At the HSE06 level, Br migration by the interstitial mechanism in α-Al2O3 in R-3c (path: the lowest for long-range travel, charge -1) (remark: not checked against measurements) shows a ΔP_min, lowest principal value of the transition-state elastic dipole tensor less the orientational average of the ground-state one (P > 0 for expansion) of -9.9 eV, an intermediate principal value of the saddle-point elastic dipole tensor relative to the orientation-averaged ground state (positive = expansive) of -3.7 eV and a maximum eigenvalue of the elastic dipole difference P_saddle − ⟨Pgs⟩, with ⟨ ⟩ the average over orientations (positive = expansive) of 1.6 eV.

At the r²SCAN level, migration of the N_{Si}–V_{Si} pair in 3C-SiC (path: the lowest for long-range travel, charge -1) (remark: a rival form or path lies close; not checked against measurements) shows a ΔP_min, lowest principal value of the transition-state elastic dipole tensor less the orientational average of the ground-state one (P > 0 for expansion) of -11.0 eV, an intermediate principal value of the saddle-point elastic dipole tensor relative to the orientation-averaged ground state (positive = expansive) of 18.3 eV and a maximum eigenvalue of the elastic dipole difference P_saddle − ⟨Pgs⟩, with ⟨ ⟩ the average over orientations (positive = expansive) of 31.7 eV.

At the DD-r2SCAN level, Li migration by the interstitial mechanism in Cu2O in Pn-3m (path: the lowest for long-range travel, charge +1) (remark: not checked against measurements) shows a ΔP_min, lowest principal value of the transition-state elastic dipole tensor less the orientational average of the ground-state one (P > 0 for expansion) of 0.3 eV, an intermediate principal value of the saddle-point elastic dipole tensor relative to the orientation-averaged ground state (positive = expansive) of 1.3 eV and a maximum eigenvalue of the elastic dipole difference P_saddle − ⟨Pgs⟩, with ⟨ ⟩ the average over orientations (positive = expansive) of 3.0 eV.

According to r²SCAN, H migration by the interstitial mechanism in α-quartz SiO2 in P3221 (path: the lowest for long-range travel along one line, charge +1) (remark: not checked against measurements) has a ΔP_min, lowest principal value of the transition-state elastic dipole tensor less the orientational average of the ground-state one (P > 0 for expansion) of -7.1 eV, an intermediate principal value of the saddle-point elastic dipole tensor relative to the orientation-averaged ground state (positive = expansive) of 2.7 eV and a maximum eigenvalue of the elastic dipole difference P_saddle − ⟨Pgs⟩, with ⟨ ⟩ the average over orientations (positive = expansive) of 6.1 eV.

At the RPBE level, migration of the In_{Al}–V_{Al} pair in Al (path: the lowest for long-range travel) (remark: the same calculation in PBEsol missed its lab check) shows a ΔP_min, lowest principal value of the transition-state elastic dipole tensor less the orientational average of the ground-state one (P > 0 for expansion) of -0.3 eV, an intermediate principal value of the saddle-point elastic dipole tensor relative to the orientation-averaged ground state (positive = expansive) of 1.3 eV and a maximum eigenvalue of the elastic dipole difference P_saddle − ⟨Pgs⟩, with ⟨ ⟩ the average over orientations (positive = expansive) of 4.6 eV.

At the HSE06 level, migration of the C_{O}–V_{O} pair in MgO (path: the lowest for long-range travel, charge 0) (remark: a change of spin could lower the barrier; the supercell may bias an open shell's anisotropy; not checked against measurements) shows a ΔP_min, lowest principal value of the transition-state elastic dipole tensor less the orientational average of the ground-state one (P > 0 for expansion) of 4.8 eV, an intermediate principal value of the saddle-point elastic dipole tensor relative to the orientation-averaged ground state (positive = expansive) of 5.3 eV and a maximum eigenvalue of the elastic dipole difference P_saddle − ⟨Pgs⟩, with ⟨ ⟩ the average over orientations (positive = expansive) of 17.9 eV.

At the GGA-PBEsol level, interstitial Ge diffusion in Si (path: the lowest for long-range travel, charge 0) (remark: a rival form or path lies close; the same calculation in r2SCAN missed its lab check) shows a ΔP_min, lowest principal value of the transition-state elastic dipole tensor less the orientational average of the ground-state one (P > 0 for expansion) of -5.2 eV, an intermediate principal value of the saddle-point elastic dipole tensor relative to the orientation-averaged ground state (positive = expansive) of 0.0 eV and a maximum eigenvalue of the elastic dipole difference P_saddle − ⟨Pgs⟩, with ⟨ ⟩ the average over orientations (positive = expansive) of 7.6 eV.

At the GGA-PBEsol level, Mg migration by the interstitial mechanism in monoclinic HfO2 in P21/c (path: the lowest for long-range travel within one plane, charge +2) (remark: a rival form or path lies close; not checked against measurements) shows a ΔP_min, lowest principal value of the transition-state elastic dipole tensor less the orientational average of the ground-state one (P > 0 for expansion) of 8.3 eV, an intermediate principal value of the saddle-point elastic dipole tensor relative to the orientation-averaged ground state (positive = expansive) of 14.4 eV and a maximum eigenvalue of the elastic dipole difference P_saddle − ⟨Pgs⟩, with ⟨ ⟩ the average over orientations (positive = expansive) of 19.4 eV.